Compound, Symmetry, Theory, Remark, Result
PbCdSn2TeSe3, C2, LDA, doubtful: it includes the strain energy of another functional's geometry, energy of formation -0.42 eV/atom
NpB2Ge, R-3m, PBEsol+SOC, -, net moment 0.75 μB/atom